DFT results

formula	system	theory	remark	result
GaN(0001), with NH2 on three in four of the top Ga atoms and NH3 on the rest	etch step *Ga + *NH2 + HF(g) → *Ga-F + NH3(g) (HF turning NH2 into NH3), 1.05 nm² cell	r2SCAN+rVV10	not checked against measurements; a barrierless path may exist; a higher saddle may lie on the way; the polar slab has an unscreened field; the saddle covers only a later part of the step	reaction barrier with respect to the path's starting point 1.08 eV; transition-state energy vs. reactants at infinite separation 0.17 eV
α-quartz SiO2(0001) with 9.7 F per nm²	etch step (*O)2SiF2 + H2O(g) → (*O)SiF2(OH) + *OH (H2O breaking the Si-O back bond), 1.44 nm² cell	HSE06-D3(BJ)//r2SCAN+rVV10 with a CCSD(T) cluster correction	r2SCAN+rVV10 missed its lab check on barriers; a higher saddle may lie on the way	activation barrier relative to the adsorbed reactants 1.35 eV; relative TS energy (separated reactants = 0) 1.07 eV; backward barrier 1.12 eV
amorphous HfO2 with 6.7 OH per nm²	reaction ethanedithiol → C2H5S2* + H* (by S-H scission; ethanedithiol = 1,2-ethanedithiol), 1.19 nm² cell	HSE06-D3(BJ)//r2SCAN+rVV10	r2SCAN+rVV10 missed its lab check on barriers; one patch of a glass that a learned potential made	activation energy from the adsorbed state 0.36 eV; ETS − E(separated reactants) -1.01 eV
a-MoO3 with 4.1 OH/nm² (Mo native oxide model)	reaction OH* + BuSH → SBu* + H2O (BuSH = butanethiol), 1.46 nm² cell	optB88-vdW//r2SCAN+rVV10	r2SCAN+rVV10 missed its lab check on barriers; one patch of a glass that a learned potential made	activation energy from the adsorbed state 0.93 eV; ETS − E(separated reactants) -0.10 eV
bare Ru(0001)	reaction C6H18NSi2* + H2O → SiMe3(NHSiMe3) + OH* at a full inhibitor layer of hexamethyldisilazane (bound by SiMe3(NHSiMe3) → Si2C6H18N* + ½ H2; 1.9 per nm²), 1.57 nm² cell	rev-vdW-DF2//r2SCAN+rVV10	r2SCAN+rVV10 missed its lab check on layers' densities and losses	activation energy from the adsorbed state 0.88 eV; ETS − E(separated reactants) 0.42 eV; highest barrier measured from an on-path minimum 1.12 eV; reaction energy to the adsorbed products, relative to the separated reactants -0.13 eV; overall reaction energy, separated reactants to separated products 0.63 eV; gaseous product desorption energy 0.75 eV
amorphous TiO2 film surface with an areal OH density of 4.1/nm²	reaction O-H* + HfCp2Cl2 → O-Hf(C5H5)Cl2* + CpH (with further changes of bonds; HfCp2Cl2 = dichlorobis(cyclopentadienyl)hafnium), 1.46 nm² cell	optB88-vdW//r2SCAN+rVV10	r2SCAN+rVV10 missed its lab check on barriers; one patch of a glass that a learned potential made	activation energy from the adsorbed state 0.71 eV; ETS − E(separated reactants) -0.78 eV
otherwise clean Si0.5Ge0.5(001)-(2×1) coherently strained to Si (−2.0% strain)	reaction SiHCl2* → SiCl2* + H* (decomposition of an adsorbed fragment; the group's H moves to a surface Si atom that is three or more bonds from its site, and its Si atom bonds to a surface Ge atom that is two bonds from its site) at the two atoms of one dimer (Si-SiHCl2 and Si-H), 2.36 nm² cell	RPBE//r2SCAN+rVV10	r2SCAN+rVV10 missed its lab check on barriers; a lower path may exist; one random arrangement of the alloy; the reference surface relaxed to a lower form	forward activation energy 1.80 eV; reverse activation barrier Ea(rev) 2.16 eV
2×1-reconstructed Si(100) with OH and H sharing each dimer and no alternation of the OH side along the row	reaction O-H* + HfCl4 → O-HfCl3* + HCl (first ligand exchange), 1.18 nm² cell	HSE06-D3(BJ)//r2SCAN+rVV10	r2SCAN+rVV10 missed its lab check on barriers	activation barrier relative to the adsorbed state 0.78 eV; saddle-point energy relative to the separated reactants -0.58 eV; reverse activation energy from the adsorbed products 0.28 eV; effective energy barrier including the desorption step (largest climb from any state to any later state) 0.78 eV
fluorinated (0001)-oriented alpha-phase Al2O3, fluorine areal density 10.2×10¹⁴ cm⁻²	ligand transfer F* + SiHCl(CH3)2 → Cl* + SiHF(CH3)2, which hands Cl to a top Al atom (originally bonded to 2 O and 2 F), 1.37 nm² cell	ωB97M-V//r2SCAN+rVV10	r2SCAN+rVV10 missed its lab check on barriers; the starting site has a lower form	activation barrier relative to the adsorbed state 0.48 eV; transition-state energy vs. reactants at infinite separation -0.29 eV; reverse activation energy from the adsorbed products 0.60 eV; overall activation barrier including product desorption (maximum energy increase from any state to a subsequent one) 0.68 eV
wurtzite CoO(0001) with 5.7 bridging OH per nm² (a model of native cobalt oxide)	reaction Ru(EtCp)2 → C14H17Ru* + H* (by C-H scission, and then H2O leaves to the gas, taking the surface's OH with it; Ru(EtCp)2 = bis(ethylcyclopentadienyl)ruthenium), 1.40 nm² cell	HSE06-D3(BJ)//r2SCAN+rVV10	r2SCAN+rVV10 missed its lab check on barriers; an approximate top, which may be no true saddle; other bonds change too	activation energy from the adsorbed state 0.94 eV; ETS − E(separated reactants) -0.06 eV
Nb(110) + 3.3 F nm⁻² (terrace)	etch step *NbOF + *F → NbOF2(g) (the Nb is an adatom, and takes F from the terrace), 1.23 nm² cell	r2SCAN+rVV10	not checked against measurements; a higher saddle may lie on the way; its electronic state is in doubt	barrier height 0.63 eV
β-Si3N4(0001) with surface group densities of 6.0 nm⁻² (OH) and 6.0 nm⁻² (NH)	reaction N-H* + RuCp2 → N-Ru(C5H5)* + CpH (RuCp2 = bis(cyclopentadienyl)ruthenium), 1.50 nm² cell	HSE06-D3(BJ)//r2SCAN+rVV10	r2SCAN+rVV10 missed its lab check on barriers; a higher saddle may lie on the way; a lower path may exist; a structure isn't fully relaxed; the slab has a lower form	activation energy from the adsorbed state 2.84 eV; ETS − E(separated reactants) 2.13 eV
4H-SiC(0001), with one H on each top Si atom	reaction Si-H* + MoO2Cl2 → Si-MoO2Cl* + HCl (ligand exchange on a hydrogen-ended surface), 0.98 nm² cell	rev-vdW-DF2//r2SCAN+rVV10	not checked against measurements; a spin crossing wasn't calculated; on the hexagonally stacked one of this polytype's two terraces; the saddle covers only part of the step	activation barrier relative to the adsorbed state 1.09 eV; saddle-point energy relative to the separated reactants 0.85 eV
clean TiN(100)	reaction MoOCl4 → MoOCl3* + Cl*, 1.16 nm² cell	r2SCAN+rVV10	this method missed its lab check on barriers; other bonds change too; the adsorbed molecule has a nearly broken bond	activation energy from the adsorbed state 0.66 eV
Rh(111) with 4.0 Cl per nm² on its terrace	etch step *RhCl + *Cl → RhCl2(g) (the Rh is an adatom, and takes Cl from the terrace), 0.99 nm² cell	r2SCAN+rVV10	not checked against measurements; a higher saddle may lie on the way; r2SCAN+rVV10's magnetism here may be an artefact	barrier height 0.05 eV; reverse activation energy from the adsorbed products 0.31 eV
otherwise H-terminated Ge(001)-(2×1)	reaction BH3(g) → BH2* + H* (dissociative adsorption) at the two atoms of one dimer (bare Ge and bare Ge), 2.56 nm² cell	rev-vdW-DF2//r2SCAN+rVV10	r2SCAN+rVV10 missed its lab check on barriers	activation barrier relative to the adsorbed state 0.12 eV; saddle-point energy relative to the separated reactants -1.12 eV
a-WO3 surface (4.1 OH nm⁻²) representing the native oxide of tungsten	reaction C3H9OSi* + H2 → C3H10OSi + H* at a full inhibitor layer of (dimethylamino)trimethylsilane (bound by SiMe3(NMe2) + H* → SiC3H9* + C2H7N; 2.7 per nm²), 1.46 nm² cell	rev-vdW-DF2//r2SCAN+rVV10	r2SCAN+rVV10 missed its lab check on layers' densities and losses; one patch of a glass that a learned potential made	activation energy from the adsorbed state 2.30 eV; ETS − E(separated reactants) 2.22 eV; reaction energy to the adsorbed products, relative to the separated reactants 1.62 eV; overall reaction energy, separated reactants to separated products 1.72 eV; gaseous product desorption energy 0.10 eV
clean Cu(111) surface	reaction aniline → NHPh* + H* (by N-H scission), 0.88 nm² cell	r2SCAN+rVV10	this method missed its lab check on barriers	activation energy from the adsorbed state 1.25 eV; ETS − E(separated reactants) 0.07 eV
clean W(110) surface	reaction C4H10N* → C4H8 + NH2* at a full inhibitor layer of butylamine (bound by BuNH2 → C4H10N* + ½ H2; 6.1 per nm²), 1.48 nm² cell	r2SCAN+rVV10	this method missed its lab check on layers' densities and losses	barrier height 1.68 eV; highest barrier measured from an on-path minimum 1.82 eV; energy of reaction to the adsorbed products 1.44 eV; reaction energy ΔE, products fully separated 1.79 eV; gaseous product desorption energy 0.35 eV
clean Co(0001) surface	reaction Ru(EtCp)2 → C14H17Ru* + H* (by C-H scission; Ru(EtCp)2 = bis(ethylcyclopentadienyl)ruthenium), 0.84 nm² cell	rev-vdW-DF2//r2SCAN+rVV10	r2SCAN+rVV10 missed its lab check on barriers; a lower, reacted state exists; crowded by its periodic images; the saddle may be that of another motion	activation energy from the adsorbed state 0.64 eV
otherwise H-terminated Ge(001)-(2×1)	reaction Ge2H6(g) → GeH3* + GeH3* (dissociative adsorption; GeH3 goes to the Sn atom and GeH3 to the Ge atom) at the two atoms of one dimer (bare Ge and bare Sn), 2.56 nm² cell	RPBE//r2SCAN+rVV10	r2SCAN+rVV10 missed its lab check on barriers; a lower path may exist	activation barrier relative to the adsorbed state 0.98 eV; saddle-point energy relative to the separated reactants 1.23 eV; overall kinetic barrier (largest cumulative energy climb between any state and a later one) 1.23 eV
Mo(110) + 0.9 F nm⁻² (terrace)	etch step *MoF3 + *F → MoF4(g) (the Mo is an adatom, and takes F from the terrace), 1.12 nm² cell	rev-vdW-DF2//r2SCAN+rVV10	not checked against measurements; a structure isn't fully relaxed; the path was followed in a higher electronic state	barrier height 0.43 eV
bare WC(0001), ending in W	reaction SiMe3(NMe2) → C5H14NSi* + H* (by C-H scission; SiMe3(NMe2) = (dimethylamino)trimethylsilane), 0.88 nm² cell	optB88-vdW//r2SCAN+rVV10	r2SCAN+rVV10 missed its lab check on barriers; a lower, reacted state exists	activation energy from the adsorbed state 0.40 eV
glassy phosphosilicate network of composition Si32P4O74 with 0.125 P atoms per Si	reaction Si-O + HCl → Si-Cl + H-O of one molecule with one Si-O bond, at one 1.63 Å bond picked for a low product, with the attacked Si bonded to 4 O, and the leaving O to 2 Si at an angle of 137° to the bond	PBE0-D3(BJ) on r2SCAN+rVV10 geometries	barely checked against measurements; the glass is a bond-switching model; probably about 0.2 eV too low, to judge by coupled cluster on molecules; the starting state may be no true minimum	activation barrier ΔE‡ referenced to the molecule's most stable precursor state at the bond 2.62 eV